crystal, case, theory, remark, result
bare (0001) face of ruthenium, "bis(ethylcyclopentadienyl)ruthenium adsorbed on a full inhibitor layer of benzotriazole (bound by benzotriazole → C6H5N3*; 1.9 per nm²), less one molecule per cell,, 1.57 nm² cell, gas at 10 Pa", transition-state theory on optB88-vdW//r2SCAN+rVV10, not checked against measurements; with estimated vibrations, "log10 of the equilibrium fractional coverage by the intact molecule, ignoring reactions (250 °C) -0.4"
amorphous SiO2 surface bearing 4.1 OH groups per nm², "MoO2Cl2 adsorbed on a full inhibitor layer of 1,3-diisopropylimidazol-2-ylidene (bound by IiPr + H* → C9H17N2*; 0.7 per nm²), 1.45 nm² cell, gas at 10 Pa", transition-state theory on optB88-vdW//r2SCAN+rVV10, not checked against measurements; one patch of a glass that a learned potential made; the slab has a lower form; with estimated vibrations, "log10 of the equilibrium fractional coverage by the intact molecule, ignoring reactions (400 °C) -2.9"
bare (110) face of tungsten, "MoF6 adsorbed on a full inhibitor layer of acetylacetone (enol) (bound by Hacac → C5H7O2* + ½ H2; 2.7 per nm²), 1.48 nm² cell, gas at 10 Pa", transition-state theory on r2SCAN+rVV10, "not checked against measurements; each molecule is taken to wait as the bound ion; it binds more strongly between the inhibitors; the adsorbed precursor is ionized, so this holds only at about one per cell; with estimated vibrations", "log10 of the equilibrium fractional coverage by the intact molecule, ignoring reactions (400 °C) -1.6"
a-Si3N4 slab terminated by NH2 (4.3 nm⁻²) and NH (4.3 nm⁻²), "tetrakis(dimethylamido)hafnium adsorbed on a full inhibitor layer of acetylacetone (enol) (bound by Hacac + NH2* → C5H7O2* + NH3; 3.4 per nm²), 1.16 nm² cell, gas at 10 Pa", transition-state theory on rev-vdW-DF2//r2SCAN+rVV10, not checked against measurements; one patch of a glass that a learned potential made; the slab has a lower form; with estimated vibrations, "log10 of the equilibrium fractional coverage by the intact molecule, ignoring reactions (250 °C) -11.9"
amorphous HfO2 surface bearing 6.7 OH groups per nm², "tetrakis(dimethylamido)hafnium adsorbed on a full inhibitor layer of chlorotrimethylsilane (bound by SiMe3Cl + H* → SiC3H9* + HCl; 2.5 per nm²), less one molecule per cell,, 1.19 nm² cell, gas at 10 Pa", transition-state theory on r2SCAN+rVV10, not checked against measurements; one patch of a glass that a learned potential made; with estimated vibrations, "log10 of the equilibrium fractional coverage by the intact molecule, ignoring reactions (250 °C) -5.8"